Calculated properties

Cs2S2O3·H2O (C2/m); r²SCAN; O 2p orbital occupancy per atom: 4.9; occupied O 2p band center relative to the valence band maximum: -3.50 eV
RbNaSe (P4/nmm); r2SCAN+rVV10 shifted to the HSE06 gap; threshold energy for direct absorption of 1 per micrometer: 3.06 eV; computed absorption onset relative to the band gap: 0.09 eV; threshold energy for direct absorption of 10 per micrometer: 4.02 eV; α_direct at λ = 589 nm: 0.00 per μm; maximum theoretical PV efficiency for a 0.5-micrometer-thick absorber (direct absorption only): 3.7 %
Mn3 Ru1 (Cmcm, no. 63); r²SCAN; interband contribution to ε_2 at 0.5 eV: 78; interband contribution to ε_2 at 0.75 eV: 47; interband contribution to ε_2 at 1 eV: 34; interband contribution to ε_2 at 1.25 eV: 29; interband contribution to ε_2 at 1.5 eV: 27; interband contribution to ε_2 at 2 eV: 24
Hg3 Rb2 Te2 (C2/m, no. 12); r2SCAN shifted to the HSE06 gap with spin–orbit coupling; RI at 589 nm (vibration direction 37° from a): 2.89; refractive index n along [010] at λ = 589 nm: 3.54; n (λ = 589 nm, E at 47° to c): 3.81